Simulation summary

According to r2SCAN+rVV10, alpha-ZrNBr has a B_0 of 43 GPa. According to r2SCAN, the (001) surface plane of tetragonal HfGeAs in P4/nmm has an electron work function of 5.13 eV. According to r2SCAN, triclinic Sm2As4O9 in P-1 has a cell volume per atom of 15.5 Å3/atom. At the r2SCAN+rVV10 level, the (10-1) surface plane of monoclinic KAgHfTe3 in P2_1/m shows an ionization potential of 2.89 eV. According to DD-r2SCANH with spin-orbit coupling, tetragonal La2MgO2Se2 in P4_2/nmc has a calculated energy band gap of 4.12 eV. According to HSE06, HoSbTe3 in R-3m (remark: 4f levels left out) has a calculated minimum direct energy gap of 1.08 eV and a calculated electronic band gap E_g with SOC included of 0.61 eV. At the r2SCAN level, a neutral N monovacancy (VN) in hexagonal Zn2TiON2 in P6_3mc shows a ΔM_tot per vacancy of 1 μ_B. At the G₀W₀@r2SCAN level, PbZrO4 in P2/c shows a quasi-particle gap from single-shot GW of 3.37 eV.